Calculated properties

tetragonal Re₂HgGa [P4/mmm, #123]; PET-OMat-S (machine-learned potential); elastic constant C44: 51.19 GPa; VRH Poisson's ratio: 0.185; v_L (polycrystal): 2.321 km/s; polycrystalline shear wave velocity: 1.442 km/s; Debye temperature from elastic constants: 185.8 K
TiNbCrN3 [P3m1]; SevenNet-0 (machine-learned potential); elastic constant C44: 66.50 GPa; VRH Poisson's ratio: 0.362; v_L (polycrystal): 5.928 km/s; polycrystalline shear wave velocity: 2.755 km/s; Debye temperature from elastic constants: 430.6 K
rhombohedral Hg₇Se₂Te₅ [R3m, #160]; PET-OMat-S (machine-learned potential); elastic constant C44: 12.38 GPa; VRH Poisson's ratio: 0.317; v_L (polycrystal): 2.671 km/s; polycrystalline shear wave velocity: 1.384 km/s; Debye temperature from elastic constants: 140.8 K
rhombohedral BaFe₂SnO₆ [R3, #146]; rigid-ion Morse (force field); elastic constant C44: 53.42 GPa; VRH Poisson's ratio: 0.300; v_L (polycrystal): 6.147 km/s; polycrystalline shear wave velocity: 3.283 km/s; Debye temperature from elastic constants: 474.2 K